Computed values

We ran r2SCAN on a free-standing 0.63 nm diameter [100] nanowire of Pt2Si [I4/mmm] (8 atoms per repeat, as Pt5Si3) and found that its share of the bulk's bonds lost in the ideal cut (bonds of up to 2.97 Å) is 38 % and its share of undercoordinated atoms in the ideal cut is 88 %.
When a free-standing 0.42 nm diameter [100] nanowire of Nb3Al [Pm-3n] (4 atoms per repeat, as AlNb3) is calculated with r2SCAN, the share of the bulk's bonds lost in the ideal cut (bonds of up to 3.49 Å) is 70 % and the share of undercoordinated atoms in the ideal cut is 100 %.
We ran r2SCAN on a free-standing [100] NW (diameter 0.76 nm) of HfN (hafnium nitride) [Fm-3m] (18 atoms/cell, cell formula Hf9N9) and found that its share of the bulk's bonds lost in the ideal cut (bonds of up to 2.7 Å) is 22 % and its share of undercoordinated atoms in the ideal cut is 89 %.